W-site Mo paired with a neighbouring S vacancy in free-standing ML 2H-WS2 / rev-vdW-DF2 (remark: not checked against measurements) / binding energy of the complex (neutral pair from neutral constituents, isolated defects minus complex): 0.00 eV